DFT results

Within DFT-LDA, a 2D sheet of bismuth sulfide (+6% uniaxial strain along the shortest lattice vector) is found to have an energy relative to the unstrained structure of 20.89 meV/atom and an in-plane uniaxial stress (+ tensile, − compressive) of 4.000 N/m.
MnFe$_{3}$ in C2/m (uniaxial [100] strain of -0.75%) was studied in DFT-LDA, where its density of states within about 0.2 eV of the Fermi energy equals 1.627 states/eV per atom, its avg. Fermi velocity v$_{F}$ equals 2.949 10⁵ m/s, its energy relative to the unstrained structure equals 1.042 meV/atom and its uniaxial stress (+ tensile, − compressive) equals -4.466 GPa.